| formula | system | theory | remark | result |
|---|---|---|---|---|
| reaction RhCp(CO)2* → RhCp(CO)* + CO* on Rh(111) precovered with 1.3 (Cp) per nm² | supercell area of 1.57 nm² | r²SCAN+rVV10//rev-vdW-DF2 | the same calculation in rev-vdW-DF2 missed its lab check on clean surfaces' barriers; the slab's lower magnetic state isn't used | transition-state energy referenced to the vapor-phase reactant -3.60 eV |
| the reaction Cu(dmap)2* → Cu(CH3N(CH3)CH2CH(CH2)O)(dmap)* + H* on Al-terminated θ-CuAl2(001) precovered with 21.9 Cu per nm² | 1.83 nm² cell, dmap: 1-dimethylamino-2-propoxide | r²SCAN+rVV10//rev-vdW-DF2 | the same calculation in rev-vdW-DF2 missed its lab check on clean surfaces' barriers; the layer has a lower arrangement that the search missed; the barrier may be far too high, as the path may not begin at the reactant's lowest pose; the surface itself rearranges; the layer rearranges into a lower form than its reference; the layer is metastable | transition-state energy referenced to the vapor-phase reactant -2.82 eV |
| reaction Ir(EtCp)(cod)* → Ir(cyclo[CCH2CH2CHCHCH2CH2CH])(EtCp)* + H* on Ir(111) precovered with 1.2 (EtCp) per nm² | 1.61 nm² cell, cod: 1,5-cyclooctadiene | rev-vdW-DF2 | this method missed its lab check on clean surfaces' barriers; any barrier to entering the layer is left out | transition-state energy referenced to the vapor-phase reactant -0.65 eV |
| the reaction SiCl4* → SiCl3* + Cl* on Co(0001) | - | RPBE//rev-vdW-DF2 | DFT didn't follow the whole path | transition-state energy referenced to the vapor-phase reactant 1.40 eV |
| reaction Ni(tmeda)Cl2* → Ni(CH3N(CH3)CH2CHN(CH3)CH3)Cl2* + H* on Al/Ni-terminated NiAl(110) precovered with 12.2 Al per nm² | 1.64 nm² cell, tmeda: tetramethylethylenediamine | rev-vdW-DF2 | this method missed its lab check on clean surfaces' barriers; the surface itself rearranges; only an estimate, as no saddle converged | transition-state energy referenced to the vapor-phase reactant -1.16 eV |
| dissociation step *SiF$_3$CH$_3$ → *CH$_3$ + *SiF$_3$ on the (110) facet of Mo | - | RPBE//rev-vdW-DF2 | the saddle is mainly another motion than the bond's breaking | transition-state energy referenced to the vapor-phase reactant 1.09 eV |
| reaction Ru(PhEt)(chd)* → Ru(cyclo[C(CH2CH2)CHCHCHCHCH])(chd)* + H* on Ru(10-15) | PhEt: ethylbenzene, chd: 1,3-cyclohexadiene | RPBE//rev-vdW-DF2 | - | transition-state energy referenced to the vapor-phase reactant -1.80 eV |
| H loss from SiH$_3$Cl* to form SiH$_2$Cl* and H* on the Si-terminated (112) facet of tetragonal-phase MoSi$_2$ already carrying 16.9 Si adatoms per nm² | supercell area of 1.24 nm² | rev-vdW-DF2 | this method missed its lab check on clean surfaces' barriers; the layer has a lower arrangement that the search missed; the surface itself rearranges; counts from the reactant's rearranged layer | transition-state energy referenced to the vapor-phase reactant -0.02 eV; TS energy shift, covered minus clean surface, gas-referenced -0.01 eV |
| the reaction Al(Me-amd)(C2H5)2* → Al(C2H5)2* + Me-amd* on Al/Co-terminated CoAl(110) | Me-amd: N,N'-dimethylacetamidinate | RPBE//rev-vdW-DF2 | the top lies below the separated reactants or products | transition-state energy referenced to the vapor-phase reactant 0.29 eV |
| reaction C6H6* → cyclo[CCHCHCHCHCH]* + H* on Si-terminated C54-TiSi2(111) precovered with 18.4 Si per nm² | supercell area of 1.36 nm² | RPBE//rev-vdW-DF2 | the surface itself rearranges; the layer rearranges into a lower form than its reference; the layer is metastable; only an estimate, as no saddle converged | transition-state energy referenced to the vapor-phase reactant 0.71 eV |
| cleavage of hydrogen from surface-bound CH$_3$CH$_2$CH$_3$, with CH$_3$CH$_2$CH$_2$ and H both staying adsorbed, on NbSi$_2$(10-12) terminated by silicon | - | RPBE//rev-vdW-DF2 | - | transition-state energy referenced to the vapor-phase reactant 1.66 eV |
| reaction AlH2(EtCp)* → AlH2* + (EtCp)* on Al/Ir-terminated IrAl(110) | - | RPBE//rev-vdW-DF2 | the path may rise further; only an estimate, as no saddle converged | transition-state energy referenced to the vapor-phase reactant -1.85 eV |